Within r2SCAN, Y10CdAg in I4/mmm is found to have an average DOS within approximately ±0.4 eV of the Fermi level of 1.443 states/eV per atom, an arithmetic mean of the Voigt and Reuss shear moduli of 20.27 GPa, an E_VRH of 52.34 GPa, an E_mix (ref. Y5Ag and Y5Cd, both P4/mmm) of 3.971 meV per atom, a ν_VRH of 0.291 and a longitudinal acoustic velocity (polycrystalline average) of 3.706 km s⁻¹.

Within HSE06, a (100)-oriented film of ZrMgSb (≈11-Å-thick layer, indices in the ordered crystal's lattice basis) is found to have an electron work function of 4.01 eV.